First-principles data

| Crystal | Symmetry | System | Method | Result |
|---|---|---|---|---|
| tetragonal LaAu$_{2}$Li$_{2}$ | I4/mmm | +1.6% biaxial strain in the (001) plane | HISS+SOC | density of states N(E) averaged over approximately E$_{F}$ ± 0.2 eV 0.428 states/eV per atom |
| TiRuAl5 | P4/mmm | - | DFT (PBEsol) | density of states N(E) averaged over approximately E$_{F}$ ± 0.2 eV 0.420 states/eV per atom |
| HfTi2C2 | P3m1 | at 5 GPa | MN15-L | density of states N(E) averaged over approximately E$_{F}$ ± 0.2 eV 0.308 states/eV per atom |
| trigonal Co$_{2}$AuCu$_{2}$In | P3m1 | at 16 GPa | r2SCAN meta-GGA | density of states N(E) averaged over approximately E$_{F}$ ± 0.2 eV 0.619 states/eV per atom; electron spin polarization in an energy window around E$_{F}$ -53.52 %; largest atomic spin magnetic moment 1.390 μ_B |
| Pt6In2SnSb | P-6m2 | - | HSE06 hybrid DFT | density of states N(E) averaged over approximately E$_{F}$ ± 0.2 eV 0.318 states/eV per atom |
| tetragonal Mg$_{2}$La$_{2}$Sb$_{2}$C | I4/mmm | - | DFT (PBEsol) | density of states N(E) averaged over approximately E$_{F}$ ± 0.2 eV 0.217 states/eV per atom; G$_{H}$ 37.16 GPa; modulus of elasticity (Hill average) 92.42 GPa; second-order elastic constant C$_{11}$ 118.9 GPa; second-order elastic constant C$_{12}$ 58.29 GPa; second-order elastic constant C$_{13}$ 21.56 GPa |
| hexagonal LaFe$_{2}$Sn | P6$_{3}$/mmc | - | MGGAC | density of states N(E) averaged over approximately E$_{F}$ ± 0.2 eV 0.630 states/eV per atom; electron spin polarization in an energy window around E$_{F}$ -40.27 %; largest atomic spin magnetic moment 2.554 μ_B |
| trigonal WNb$_{3}$C$_{2}$N$_{2}$ | P3m1 | - | DFT (PBEsol) | density of states N(E) averaged over approximately E$_{F}$ ± 0.2 eV 0.275 states/eV per atom; G$_{H}$ 207.5 GPa; modulus of elasticity (Hill average) 516.0 GPa; second-order elastic constant C$_{11}$ 588.3 GPa; second-order elastic constant C$_{12}$ 223.8 GPa; second-order elastic constant C$_{13}$ 143.0 GPa |
| hexagonal TiSe$_{2}$ | P6$_{3}$mc | -1% biaxial strain in the (0001) plane | rev-vdW-DF2 | density of states N(E) averaged over approximately E$_{F}$ ± 0.2 eV 0.348 states/eV per atom; total energy per atom referenced to zero strain 1.572 meV/atom; avg. in-plane stress (+ = tension) -1.138 GPa |
| hexagonal Ir$_{2}$Te | P6$_{3}$/mmc | - | DFT (PBEsol) | density of states N(E) averaged over approximately E$_{F}$ ± 0.2 eV 0.979 states/eV per atom; G$_{H}$ 61.71 GPa; modulus of elasticity (Hill average) 168.4 GPa; second-order elastic constant C$_{11}$ 283.1 GPa; second-order elastic constant C$_{12}$ 179.8 GPa; second-order elastic constant C$_{13}$ 165.4 GPa |
| monoclinic ZrNb$_{4}$ | C2/m | - | r2SCAN+rVV10 | density of states N(E) averaged over approximately E$_{F}$ ± 0.2 eV 1.490 states/eV per atom |
| hexagonal ReCoGe | P$\bar{6}$2m | on the lattice of MnCoGe | DFT (PBEsol) | density of states N(E) averaged over approximately E$_{F}$ ± 0.2 eV 1.086 states/eV per atom; electron spin polarization in an energy window around E$_{F}$ -11.48 %; second-order elastic constant C$_{11}$ 344.8 GPa; second-order elastic constant C$_{12}$ 200.6 GPa; second-order elastic constant C$_{13}$ 311.2 GPa; second-order elastic constant C$_{33}$ 339.1 GPa |
| rhombohedral FeNiF$_{6}$ | R$\bar{3}$ | at 2 GPa | r2SCAN meta-GGA | density of states N(E) averaged over approximately E$_{F}$ ± 0.2 eV 0.215 states/eV per atom; electron spin polarization in an energy window around E$_{F}$ 100 %; largest atomic spin magnetic moment 3.976 μ_B |
| trigonal AgInTe$_{2}$ | P3m1 | +0.8% biaxial strain in the (0001) plane | DFT (PBEsol) | density of states N(E) averaged over approximately E$_{F}$ ± 0.2 eV 0.172 states/eV per atom; average Fermi velocity 2.881 10⁵ m/s; total energy per atom referenced to zero strain 1.058 meV/atom; avg. in-plane stress (+ = tension) 0.627 GPa |
| tetragonal Ti$_{3}$Co$_{5}$ | P4/mmm | - | r2SCAN meta-GGA | density of states N(E) averaged over approximately E$_{F}$ ± 0.2 eV 0.626 states/eV per atom; electron spin polarization in an energy window around E$_{F}$ -3.79 %; G$_{H}$ 93.50 GPa; modulus of elasticity (Hill average) 235.9 GPa; second-order elastic constant C$_{11}$ 270.6 GPa; second-order elastic constant C$_{12}$ 120.8 GPa |
| cubic Ti$_{7}$InN$_{2}$ | Fm$\bar{3}$m | - | AM05 | density of states N(E) averaged over approximately E$_{F}$ ± 0.2 eV 1.046 states/eV per atom |